Simulation summary

| crystal | space group | system | method | frequency below which heat is carried in 100 nm grains (50%) [cm-1] | frequency below which heat is carried in 100 nm grains (90%) [cm-1] |
|---|---|---|---|---|---|
| Zn3BeO4 | I-42m | at 600 K | r²SCAN | 91 | 186 |
| BaPb2BrF5 | No. 129 | T = 300 K | r²SCAN | 39 | 174 |
| MoO3 | Pna21 | at 300 K | r²SCAN | 109 | 615 |
| Sr4PtTi3O12 | P4/m | at 300 K | r²SCAN | 160 | 352 |